With r²SCAN, we obtain for amorphous Si84Al16 oxynitride with 48% N (remark: a learned potential made the glass) a low-frequency dielectric constant of 6.68.
With r²SCAN, we obtain for GeAsSeS glass (atomic ratio Ge:As:Se:S = 5:24:66:5) (remark: a learned potential made the glass) a low-frequency dielectric constant of 9.75.
Calculations on Zr$_{26.6}$W$_{5.1}$O$_{68.4}$ glass with r²SCAN (remark: a learned potential made the glass) yield a low-frequency dielectric constant of 20.8.
With r2SCAN+D3, we obtain for GeSiSbSeS glass (atomic ratio Ge:Si:Sb:Se:S = 31:15:14:20.4:19.6) (remark: a learned potential made the glass) a formation energy of -0.144 eV atom⁻¹.
Calculations on amorphous Sb33Ge32S35 with r2SCAN+rVV10 (remark: a learned potential made the glass) yield a mass per unit volume of 4.581 g/cc, a modulus of elasticity of 32.1 GPa, a mean coordination number of 2.99, a bond length averaged over all bonds of 2.531 Å and a formation energy of -0.0550 eV atom⁻¹.
With r2SCAN+rVV10, we obtain for Zr$_{15.7}$Ta$_{11.3}$Hf$_{4.4}$O$_{68.6}$ glass (remark: a learned potential made the glass) a mass per unit volume of 6.946 g/cc, a modulus of elasticity of 117 GPa, an average cation CN of 6.22, a bond length averaged over all bonds of 2.074 Å and a formation energy of -3.42 eV atom⁻¹.
With r2SCAN+rVV10, we obtain for Hf$_{31.3}$Mg$_{3.1}$O$_{65.6}$ glass (remark: a learned potential made the glass) a mass per unit volume of 9.156 g/cc, a modulus of elasticity of 150 GPa, an average cation CN of 6.30, a bond length averaged over all bonds of 2.098 Å and a formation energy of -3.68 eV atom⁻¹.
With r2SCAN with HSE06's shift, we obtain for a-(In2O3)0.31(SnO2)0.366(ZnO)0.225(Al2O3)0.099 (remark: a learned potential made the glass) a refractive index at 633 nm of 2.022.